Calculated properties

DFT-PBEsol run on Y4FeRuCo2 [#6] finished: theoretical band gap = 0.00 eV